Simulation summary

## Cd2SrO3 (Immm, no. 71)
DFT-r2SCAN results
CBM effective mass: 0.23 m_0